| crystal | case | functional | remark | result |
|---|---|---|---|---|
| non-crystalline In–Ga–Zn oxide with [In]:[Ga]:[Zn] = 2:1:3 | O atom (bonded to 1 In and 3 Zn; 3.69 Å from the defect) at interstitial H (charge -1; as a hydroxyl; nearest metals Zn at 2.5 Å, Zn at 2.6 Å, In at 2.8 Å, Ga at 3.0 Å and In at 3.2 Å) | LAK on r2SCAN geometries | such values missed their lab check; a learned potential made the glass; it may ionize in a larger cell; metals trap two of the electrons, and in HSE06 such forms are almost never as stable as charge +1; includes a lasting rearrangement of the glass | quadrupole coupling C_Q of ¹⁷O -1.90 MHz |
| non-crystalline In–Ga–Zn oxide with [In]:[Ga]:[Zn] = 1:1:2 | O atom (neighbours Zn at 1.83 Å (which has 3 O), Ga at 1.86 Å (4 O), Ga at 1.91 Å (4 O); 3.4 Å from the defect) at an O vacancy (charge +2; the missing O was bonded to 2 In and 2 Zn; nearest metals Zn at 1.8 Å, In at 2.3 Å, In at 2.3 Å, Zn at 2.8 Å and Ga at 3.3 Å) | LAK on r2SCAN geometries | such values missed their lab check; a learned potential made the glass | quadrupole coupling C_Q of ¹⁷O 2.94 MHz; field-gradient asymmetry η 0.43 |